DFT results

When the gas-phase reaction ZrCl2 → ZrCl + Cl is calculated with PBE0-D3(BJ) (remark: a ground state's spin is unsure), the initial-state Zr-Cl bond length for the ligand that is lost is 2.345 Å, the Wiberg-Mayer bond order to the leaving group (total) is 0.99, the relaxed force constant of the cleaved bond, before cleavage is 213 N/m, the q_Bader(leaving ligand) in the reactant is -0.69 e and the non-ZPE-corrected dissociation energy to fragments in their unrelaxed geometries is 514 kJ mol⁻¹.
When the gas-phase reaction ZrCl2(OiPr)2 → ZrCl(OiPr)2 + Cl is calculated with PBE0-D3(BJ), the initial-state Zr-Cl bond length for the ligand that is lost is 2.373 Å, the Wiberg-Mayer bond order to the leaving group (total) is 0.90, the relaxed force constant of the cleaved bond, before cleavage is 210 N/m, the q_Bader(leaving ligand) in the reactant is -0.68 e and the non-ZPE-corrected dissociation energy to fragments in their unrelaxed geometries is 525 kJ mol⁻¹.